First-principles data

| compound | space group | functional | mean distance from S to its 2 nearest neighbours [Å] |
|---|---|---|---|
| orthorhombic Ba2ScAsS3O3 | Fmm2, orthorhombic | r2SCAN | 2.557 |